Crystal, Case, Method, Remark, Oxygen-17 quadrupolar coupling C_Q [MHz]
glassy InGaZnO₄, "O atom (bonded to 2 In and 1 Ga; to 3 In and 1 Ga without the defect; 3.71 Å from the defect) at interstitial H (charge -1; as a hydroxyl; nearest metals In at 2.5 Å, In at 2.5 Å, In at 2.6 Å, Zn at 2.9 Å and Ga at 3.1 Å)", HSE06 on r2SCAN geometries, "such values missed their lab check; a learned potential made the glass; metals trap two of the electrons, and in HSE06 such forms are almost never as stable as charge +1; includes a lasting rearrangement of the glass", 5.18